Au4In7Cu [P-43m]
functional: PET-OMAD-S (machine-learned potential)
remark: without LO-TO splitting
highest phonon wavenumber at q = 0 (without LO–TO splitting): 162 cm^-1

MgHgZn2Se4 [P3m1]
functional: PET-OMat-S (machine-learned potential)
remark: without LO-TO splitting
highest phonon wavenumber at q = 0 (without LO–TO splitting): 297 cm^-1